Computed values

[revM11] Al5InAs4Sb2 (P3m1, No. 156): calculated gap between filled and empty levels = 4.565 eV
[DFT (PBEsol)] Al5As2Sb3 (Cm), (010) surface, 6.3 Å film: surface energy = 0.7 J/m²
[DFT (PBEsol)] Rb4CsBr5 (I4/mmm, No. 139), (110) surface, 6.9 Å film: electron affinity = 1.5 eV
[DFT (r2SCAN)] AlGaPt2Sr (I-4m2, No. 119), (100) surface, 4.2 Å film: mean distance to the nearest neighbour = 2.575 Å, distance between the film's outermost nuclei = 2.127 Å, shortest distance between two atoms = 2.418 Å
[DFT (PBEsol)] Sc2AsSb (P4/mmm, No. 123): density of states within about 0.4 eV of the Fermi level = 0.173 states/eV per atom
[hybrid DFT (HSE06)] Zr6InC (R-3): density of states within about 0.2 eV of the Fermi level = 0.665 states/eV per atom
[hybrid DFT (HSE06)] BiSF, two-dimensional structure (remark: doubtful): electron affinity = 4.8 eV
[DFT (r2SCAN)] Pd3NiSi4 (Pm), neutral Si-on-Pd antisite (site 3 of 3), 32-atom cell: mean outward shift of the defect site's first shell of neighbours = 0.025 Å, largest shift of a host atom = 0.457 Å
[DFT (r2SCAN)] ScMnFe2C (P4/mmm): net moment = 1.5 μB per atom
[DFT (PBEsol)] B2 VRu (Pm-3m), Lu substituting for V, 12.5% Lu: density of states within about 0.4 eV of the Fermi level = 1.263 states/eV per atom
[rVV10] CuSe2Br (P21/c, No. 14), Se-site Cl (Cl_Se) (site 1 of 2), 1 in 16: net spin moment of the cell = 1 μB, largest spin moment on one atom = 0.199 μB
[r²SCAN+SOC] NbSr2N3 (C2/c, No. 15), (001) surface, 6.2 Å film: electron affinity = 2.0 eV
[DFT (r2SCAN)] LuBiO4 (C2/c), neutral He interstitial, 24-atom cell, from the pure elements: defect formation energy = 0.9 eV
[r²SCAN+SOC] Cu4Sr2GeP3 (P-4m2, No. 115), neutral Ge self-interstitial (Ge_i), 40-atom cell, from the pure elements (remark: doubtful: it includes the strain energy of another functional's geometry): defect formation energy = 3.5 eV
[DFT-LDA] Co2PtCu5 (Cmmm), Ru substituting for Co (next to 2 Co and 10 Cu), 1 in 8 (remark: doubtful: it includes the strain energy of another functional's geometry): substitution energy = 0.5 eV
[hybrid DFT (HSE06)] D019 InNi3, In-site Rh (Rh_In), 1 in 6 (remark: doubtful): net spin moment of the cell = 10.44 μB